When CaMg$_{2}$P$_{2}$ (calcium magnesium phosphide) (space group P$\bar{3}$m1) is calculated with r2SCAN+rVV10, the enthalpy of formation is -1.15 eV per atom.
When BaPdGe$_{2}$ (barium palladium germanide) (space group Cmcm) is calculated with r2SCAN+rVV10, the enthalpy of formation is -0.67 eV per atom.
When Sr2Ca2Sb2O (space group I4/mmm) is calculated with HSE06 hybrid DFT, the enthalpy of formation is -1.78 eV per atom.
We ran r2SCAN meta-GGA on antiperovskite Ba$_{3}$SnO and found that its enthalpy of formation is -1.62 eV per atom.
We ran r2SCAN meta-GGA on the Pd-Zn-Al compound Pd$_{4}$ZnAl$_{3}$ (space group R3) and found that its enthalpy of formation is -0.81 eV per atom.
We ran r2SCAN meta-GGA on Tb$_{2}$PtAl$_{4}$Si$_{2}$ (terbium platinum aluminum silicide) (space group I4/mmm) and found that its enthalpy of formation is -0.80 eV per atom.
We ran HSE06 hybrid DFT on Dy$_{2}$YTaO$_{7}$ (dysprosium yttrium tantalum oxide) (space group Cmcm) and found that its enthalpy of formation is -3.55 eV per atom.
We ran r2SCAN meta-GGA on the Mg-Ag-Sn compound MgAg$_{3}$Sn (space group P2$_{1}$/m) and found that its enthalpy of formation is -0.08 eV per atom.
When Ca$_{2}$Pb$_{3}$O$_{8}$ (calcium lead oxide) (space group C2/m) is calculated with r2SCAN meta-GGA, the enthalpy of formation is -1.71 eV per atom.
When the Dy-Ni-Be compound Dy$_{3}$Ni$_{7}$Be$_{2}$ (space group R$\bar{3}$m) is calculated with r2SCAN meta-GGA, the enthalpy of formation is -0.46 eV per atom.
We ran r2SCAN+U on Cr$_{6}$O$_{11}$ (chromium oxide) (space group P$\bar{1}$) and found that its enthalpy of formation is -2.15 eV per atom.
We ran r2SCAN meta-GGA on La3O3S (space group R-3) and found that its enthalpy of formation is -3.33 eV per atom.